Mg1 Se3 Te2 Zn4 (Cm) by HSE06 -> theoretical E_g (direct) 2.211 eV
Ga3 Pt1 Si2 Y3 (P-62m) by GGA-PBEsol -> electronic density of states near the Fermi level (within about 0.2 eV) 0.427 states/eV per atom, G_VRH 50.14 GPa, Young's modulus (Voigt–Reuss–Hill average) 128.5 GPa, elastic tensor component C11 135.9 GPa, elastic tensor component C12 81.36 GPa, elastic tensor component C13 66.09 GPa
C2 Hf2 N1 Ta1 (I4mm) by GGA-PBEsol -> intrinsic resistivity at 300 K 16.9 μΩ cm
Cu4 O1 S3 (I-42m), under 5 GPa pressure by MS1 -> electronic density of states near the Fermi level (within about 0.2 eV) 0.413 states/eV per atom